- VSn2TlBr8 (#2): r2SCAN+U+rVV10 magnetic moment 0.17 μB/atom
- AgCoMnCl6 (P-31c): r2SCAN+U magnetic moment 0.78 μB/atom
- Mg2Sc6CN (#225): r²SCAN magnetic moment 0.14 μB/atom
- EuCeOS2 (#129): r²SCAN magnetic moment 1.40 μB/atom
- MnCoNi4 (Pmmm): r²SCAN magnetic moment 1.36 μB/atom
- KWO(P2O7) (P21/c): r2SCAN+U magnetic moment 0.08 μB/atom
- In2Zr5Sc (#55): r²SCAN magnetic moment 0.00 μB/atom
- Ce2KI6 (#162): r2SCAN+U magnetic moment 0.00 μB/atom
- Ba2InSn (P21/m): r²SCAN magnetic moment 0.00 μB/atom
- CrInF3 (#2): r2SCAN+U+rVV10 magnetic moment 0.00 μB/atom
- HfNpLa2N4 (#10): r²SCAN magnetic moment 0.00 μB/atom
- ZrCo6Sn6 (P6/mmm): r²SCAN magnetic moment 0.00 μB/atom
- Cs2NaRuOF5 (I4mm): r²SCAN magnetic moment 0.00 μB/atom
- Pd4MoTi5 (#123): r²SCAN magnetic moment 0.00 μB/atom
- ScBaAs (#129): r2SCAN+rVV10 magnetic moment 0.28 μB/atom
- GaGd3N (#221): r²SCAN magnetic moment 4.37 μB/atom